S-site Mn in free-standing 2H-WS2 single layer; HSE06 (remark: such values missed their lab check); donor level (+/0) above E_v: 0.31 eV; donor level (+/0) below E_c: 2.05 eV; vacuum-referenced (+1/0) charge transition level: -5.80 eV; acceptor level (0/-) above E_v: 2.20 eV; acceptor level (0/-) below E_c: 0.16 eV; vacuum-referenced (0/-1) charge transition level: -3.92 eV
cubic Y2O3, O_i–O_i pair, ground-state configuration in each charge state; DD-r2SCAN (remark: the pair may not be bound; not checked against measurements); double donor level (2+/+) above E_v: 1.02 eV; pressure coefficient of the (+2/+1) charge transition level with respect to the valence band edge: -13 meV/GPa; pressure coefficient of the (+2/+1) transition level relative to the conduction band, as depth below the CBM: 42 meV/GPa
β-Ga2O3 in C2/m, no. 12, point defect W_i; DD-RSH-CAM (remark: a lower state may be missing; spin-orbit coupling matters here, and is left out; less sure for a partly filled d or f shell; a charge may not be stable; the host's gap may be too wide; this method missed its lab check); transition level (4+/3+) above E_v: 4.34 eV; transition level (4+/3+) below E_c: 1.41 eV; triple donor level (3+/2+) above E_v: 4.38 eV; triple donor level (3+/2+) below E_c: 1.36 eV
CaF2 in Fm-3m, interstitial N; r2SCAN with HSE06 band edges (remark: a lower state may be missing; the guest may have taken a host atom's site; an unsure finite-size correction; the host's gap may be too narrow); triple acceptor level (2-/3-) above E_v: 8.20 eV; triple acceptor level (2-/3-) below E_c: 1.24 eV
ZrO2 in Pca21, Ru on Zr's site; r2SCAN with HSE06 band edges (remark: not converged with the cell's size; less sure for a partly filled d or f shell; a charge may not be stable; the carriers may be the host's own; the host's gap may be too narrow); transition level (4+/3+) above E_v: 0.27 eV; transition level (4+/3+) below E_c: 5.23 eV
GaAs, V_As–Si_Ga pair, spin-polarized, total moment 0 μB at charge state +2 and 1 μB at charge state +1, not the lowest-energy structure but a metastable one at charge state +2; r²SCAN (remark: one charge is never the lowest (negative U); the pair isn't bound at some charges; this method missed its lab check); double donor level (2+/+) above E_v: 0.37 eV; double donor level (2+/+) below E_c: 0.59 eV
Bi adatom defect in free-standing monolayer MoSe2 (2H phase); dielectric-dependent range-separated hybrid r2SCAN (remark: the defect holds the carrier little better than the perfect sheet does; such values missed their lab check); acceptor level (0/-) above E_v: 2.49 eV; acceptor level (0/-) below E_c: -0.05 eV; vacuum-referenced (0/-1) charge transition level: -3.50 eV
an adatom of Ti on free-standing monolayer 1T-PtSe2; r2SCAN+rVV10 + SOC (remark: the same atoms are lower as another defect; such values missed their lab check); donor level (+/0) above E_v: -0.09 eV; donor level (+/0) below E_c: 1.49 eV; vacuum-referenced (+1/0) charge transition level: -5.84 eV; acceptor level (0/-) above E_v: 2.02 eV; acceptor level (0/-) below E_c: -0.63 eV; vacuum-referenced (0/-1) charge transition level: -3.73 eV
Al7BN8 in Cm, no. 8, point defect O_i, ordered phase of the alloy; G0W0 from r2SCAN + r2SCAN relaxation energies (remark: a lower state may be missing; the host's gap may be too narrow; the guest may have taken a host atom's site; not converged with the cell's size; not checked against measurements); donor level (+/0) above E_v: 1.97 eV
interstitial ruthenium impurity in amorphous hydrogenated carbon (a-C:H, 36% H), average of the lowest-energy sites of the cells; DD-PBE0 on r2SCAN geometries (remark: not checked against measurements; the glass is a bond-switching model); donor level (+/0) above E_v: 1.40 eV; acceptor level (0/-) above E_v: 2.88 eV
2H-MoS2 in P63/mmc, interstitial Cl; r2SCAN+rVV10 with HSE06 band edges (remark: a lower state may be missing); transition level (+/-) above E_v: 0.55 eV; transition level (+/-) below E_c: 0.93 eV
alpha-Si3N4 in P31c, no. 159, point defect Au_i; HSE06 (remark: a lower state may be missing; spin-orbit coupling matters here, and is left out; less sure for a partly filled d or f shell; the carriers may be the host's own; a charge may not be stable; the host's gap may be too narrow; this method missed its lab check); transition level (-/3-) above E_v: 5.81 eV; transition level (-/3-) below E_c: 0.32 eV
4H-SiC, V_Si–V_C pair, on the hexagonal site of Si and the quasi-cubic site of C, magnetic moment 2 μB at charge 0 and 1 μB at charge -1, metastable configuration at charge -1; r²SCAN (remark: the spin is unsure; this method missed its lab check); acceptor level (0/-) above E_v: 1.62 eV; acceptor level (0/-) below E_c: 0.98 eV
Si, point defect Zn_Si, ground-state configuration in each charge state; r²SCAN; double acceptor level (-/2-) above E_v: 0.46 eV; pressure coefficient of the (-1/-2) charge transition level with respect to the valence band edge: -3 meV/GPa; pressure coefficient of the (-1/-2) transition level relative to the conduction band, as depth below the CBM: -15 meV/GPa [experiment: Si (Fd-3m): defect level above the valence band 0.31 eV (for Zn, double acceptor, lower level)]
InGaZnO4 in P2/m, no. 10, point defect Ga_i, ordered cations, spin moment of 1 μB in the +2 charge state and 0 μB in the +1 charge state, with the +2 state in a metastable geometry; DD-r2SCAN (remark: one charge is never the lowest (negative U); the same atoms are lower as another defect); double donor level (2+/+) above E_v: 3.18 eV; double donor level (2+/+) below E_c: 0.90 eV
alpha-Al2O3 in R-3c, no. 167, point defect Pt_i, ground-state configuration in each charge state; HSE06 (remark: not checked against measurements); double donor level (2+/+) above E_v: 3.82 eV; pressure coefficient of the (+2/+1) charge transition level with respect to the valence band edge: 3 meV/GPa; pressure coefficient of the (+2/+1) transition level relative to the conduction band, as depth below the CBM: 49 meV/GPa
Cu_i in amorphous ZrO2, average of the lowest-energy sites of the cells; r²SCAN (remark: not checked against measurements; a learned potential made the glass); double donor level (2+/+) above E_v: 1.75 eV
ceria (CeO2) in Fm-3m, no. 225, point defect Sc_Ce; HSE06 (remark: less sure for a partly filled d or f shell; r2SCAN misplaces the host's 4f levels; the host's gap may be too narrow; not checked against measurements); double donor level (2+/+) above E_v: 1.07 eV; double donor level (2+/+) below E_c: 2.55 eV; transition level (+/-) above E_v: 1.53 eV; transition level (+/-) below E_c: 2.09 eV
substrate-free 1L 2H-MoTe2 containing an intralayer Cr interstitial; dielectric-dependent range-separated hybrid r2SCAN (remark: such values missed their lab check); acceptor level (0/-) above E_v: 1.42 eV; acceptor level (0/-) below E_c: 0.48 eV; vacuum-referenced (0/-1) charge transition level: -3.98 eV
F adatom on free-standing monolayer h-BN; dielectric-dependent range-separated hybrid r2SCAN (remark: such values missed their lab check); acceptor level (0/-) above E_v: 2.55 eV; vacuum-referenced (0/-1) charge transition level: -5.29 eV
AlN, N_i–Si_Al pair, ground-state configuration in each charge state; DD-r2SCAN (remark: not checked against measurements); donor level (+/0) above E_v: 2.22 eV; pressure coefficient of the (+1/0) charge transition level with respect to the valence band edge: -2 meV/GPa; pressure coefficient of the (+1/0) transition level relative to the conduction band, as depth below the CBM: 46 meV/GPa
diamond (C), point defect B_C; HSE06 (remark: may be too deep; the host's gap may be too narrow; not checked against measurements); acceptor level (0/-) above E_v: 0.41 eV; acceptor level (0/-) below E_c: 4.89 eV [experiment: C (diamond, Fd-3m): defect level above the valence band 368 meV (for B, acceptor), defect level above the valence band 0.37 eV (for B, acceptor, type IIb)]
monoclinic HfO2, H_i–C_O pair, O site, CN = 3 (Hf), d_avg = 2.08 Å, M = 0 μB (q = +1), 1 μB (q = 0); r²SCAN (remark: it has rearranged away from the named sites; one charge is never the lowest (negative U); this method missed its lab check); donor level (+/0) above E_v: 2.17 eV; donor level (+/0) below E_c: 2.42 eV
ordered Hf0.5Zr0.5O2 in Pc, no. 7, point defect Pt_Hf, total magnetic moment 1 μB for q = -5 and 0 μB for q = -6; HISS (remark: it has rearranged away from the named sites; one charge is never the lowest (negative U); an unsure charge correction; this method missed its lab check); transition level (5-/6-) above E_v: 4.97 eV; transition level (5-/6-) below E_c: 1.52 eV